Simulation summary

neutral K atom interacting with a neutral Tl atom in vacuum, most stable electronic state found, E = 0 for the dissociated atoms | scalar-relativistic PBE0 (remark: not checked against measurements; lacks spin-orbit coupling, which matters here) | interaction energy (1 Å apart) 178.6 eV | interaction energy (1.1 Å apart) 119.7 eV | interaction energy (1.2 Å apart) 81.63 eV | interaction energy (1.3 Å apart) 56.36 eV | interaction energy (1.4 Å apart) 39.30 eV | interaction energy (1.5 Å apart) 27.64 eV
the reaction Al(N(CH3)2)2F* → Al(N(CH3)2)2* + F* on Al/Rh-terminated RhAl(110) | harmonic transition-state theory on rev-vdW-DF2 (remark: this method missed its lab check on barriers) | log10 of the forward rate constant in s⁻¹ (200 °C) 3.9 | log10 of the forward rate constant in s⁻¹ (300 °C) 5.7 | log10 of the forward rate constant in s⁻¹ (400 °C) 6.9 | log10 of the backward rate constant in s⁻¹ (300 °C, per site at unit coverages) 11.6 | log10 of the reaction probability per collision from the gas (300 °C) 0.0
amorphous Al2O3 with 7.2 OH per nm², reaction Hf(NO3)4 → Hf(NO3)3* + NO3*, 1.11 nm² cell, gas at 10 Pa | transition-state theory on rev-vdW-DF2//r2SCAN+rVV10 (remark: this method missed its lab check on sticking probabilities; a lower path may exist; includes a surface proton's move; one patch of a glass that a learned potential made; other bonds change too; the slab has a lower form; with estimated vibrations) | log10 of the rate constant of the reaction from the adsorbed state in s⁻¹ (250 °C) -3.3
gaseous CH3SiH2CH2SiH2OC(CH3)O | ωB97X-D3(BJ) | dipole moment 1.75 D
InP(001)-2×2:H, reaction SiH4(g) + H* → SiH3* + H2(g) (exchange with a surface group; the molecule's H atom bonds to the surface group's H atom, and the rest of the molecule stays on the surface) at a surface P atom, one H per dimer, 1.39 nm² cell | transition-state theory on ωB97M-V//r2SCAN+rVV10 (remark: not checked against measurements) | log10 of the rate of crossing the barrier in s⁻¹ (from the gas at 1 Torr, per free site, 400 °C) -9.9 | log10 of the rate of crossing the barrier in s⁻¹ (from the gas at 1 Torr, per free site, 550 °C) -7.5 | log10 of the rate of crossing the barrier in s⁻¹ (from the gas at 1 Torr, per free site, 700 °C) -5.9 | log10 of the rate constant of crossing the barrier in s⁻¹ (from the adsorbed state, 400 °C) -3.5 | log10 of the rate constant of crossing the barrier in s⁻¹ (from the adsorbed state, 550 °C) -0.8 | log10 of the rate constant of crossing the barrier in s⁻¹ (from the adsorbed state, 700 °C) 1.1
amorphous SiOCN with 11% H (modelled as Si40O40N18C10H14), reaction Si-O + H2O → Si-OH + H-O of one molecule with one Si-O bond, at one 1.67 Å bond picked for a low product, with the attacked Si bonded to 3 O and 1 C, and the leaving O to 2 Si at an angle of 172° to the bond | PBE0-D3(BJ) on r2SCAN+rVV10 geometries (remark: the glass is a bond-switching model) | calculated gap of the cell at Γ (before the molecule comes) 6.46 eV | calculated gap of the cell at Γ (with the molecule beside it, before it reacts) 6.41 eV | calculated gap of the cell at Γ (at the transition state) 6.43 eV | calculated gap of the cell at Γ (in the product) 6.60 eV
Zr(NMe2)4 adsorbed on Si(100)-(2×1), with one OH and one H on each dimer, and every OH on the same side of the row, not dissociated, surface concentration 0.85E14 cm-2 | ωB97M-V//r2SCAN+rVV10 (remark: not checked against measurements; at best metastable, as a reacted form is lower in r2SCAN+rVV10) | adsorption energy (negative if bound) -1.25 eV
splitting of surface-bound HBr into surface-bound Br and H atoms on (10-11)-oriented, Si-terminated hexagonal MoSi2 | harmonic transition-state theory on RPBE//rev-vdW-DF2 | log10 of the forward rate constant in s⁻¹ (200 °C) 10.5 | log10 of the forward rate constant in s⁻¹ (300 °C) 10.7 | log10 of the forward rate constant in s⁻¹ (400 °C) 10.9 | log10 of the reaction probability per collision from the gas (300 °C) -4.2
the gas-phase dissociative ionization e⁻ + AlH(NHtBu) → Al(NHtBu) + H⁺ + 2 e⁻ | B2GP-PLYP-D3(BJ)//ωB97X-D3(BJ) (remark: not checked against measurements) | thermochemical threshold energy at 0 K 15.33 eV
gas-phase reaction Si2Cl6 + HF → SiFCl3 + SiHCl3 | r2SCAN-D4//PBE0-D3(BJ) (remark: not checked against measurements) | reaction enthalpy at 298 K -141.0 kJ/mol
BF2(OH)(g) dissociating to BF2(g) and OH(g) | CCSD(T)//ωB97X-D3(BJ) (remark: not checked against measurements) | bond dissociation energy at 0 K 6.45 eV
amorphous InGaZnO4 (cooled at 270 K/ps), O atom (neighbours Ga at 1.82 Å (which has 3 O), Zn at 2.07 Å (4 O), Zn at 2.12 Å (5 O), In at 2.38 Å (6 O); 2.65 Å from the defect) at an O vacancy (charge +1; the missing O was bonded to 2 Ga and 1 Zn; nearest metals Ga at 1.8 Å, Ga at 2.0 Å, Zn at 2.5 Å, Zn at 3.1 Å and In at 3.3 Å) | r2SCAN (remark: not checked against measurements; a learned potential made the glass; this form is never the stable one in HSE06) | isotropic ¹⁷O hyperfine coupling -35.7 MHz | principal ¹⁷O hyperfine value (smallest in size) -20.1 MHz | principal ¹⁷O hyperfine value (middle in size) -20.4 MHz | principal ¹⁷O hyperfine value (largest in size) -66.7 MHz
gaseous MoO2Cl(OiPr)⁺, doublet, cation of: chloro(isopropoxo)dioxomolybdenum | ωB97X-D3(BJ) (remark: the ion is at best metastable) | Hirshfeld spin population on the Cl atom 0.00 | Hirshfeld spin population on the isopropoxo ligand 0.96
SiCl3OCH3 adsorbed on the (10-12) facet of TaSi2 with Si as the terminating layer | detailed balance with unit sticking on optB88-vdW//rev-vdW-DF2 (remark: the same calculation in rev-vdW-DF2 missed its lab check on binding energies) | log10 of the desorption rate constant in s⁻¹ (200 °C) 10.8 | log10 of the desorption rate constant in s⁻¹ (300 °C) 11.8 | log10 of the desorption rate constant in s⁻¹ (400 °C) 12.4
zinc-blende GaP in F-43m, V on Ga's site, neutral, 2 unpaired electrons, 1e20 defects/cm³ | r2SCAN + T-matrix and Boltzmann transport (remark: this method missed its lab check; leaves out scattering by the defect's spin or reorientation) | lattice thermal conductivity at 200 K 96.9 W/(m K) | lattice thermal conductivity at 400 K 50.9 W/(m K) | lattice thermal conductivity at 600 K 34.0 W/(m K)
surface reaction CH2CH(ads) + O(ads) → C2H2(ads) + OH(ads) on Ru(10-11) | harmonic transition-state theory on r2SCAN+rVV10//rev-vdW-DF2 (remark: the same calculation in rev-vdW-DF2 missed its lab check on barriers) | log10 of the forward rate constant in s⁻¹ (200 °C, per site at unit coverages) 4.2 | log10 of the forward rate constant in s⁻¹ (300 °C, per site at unit coverages) 5.8 | log10 of the forward rate constant in s⁻¹ (400 °C, per site at unit coverages) 6.9 | log10 of the backward rate constant in s⁻¹ (300 °C, per site at unit coverages) 4.0